* CsPtF6 (space group R-3m): HSEsol+SOC computed VBM–CBM gap 0.00 eV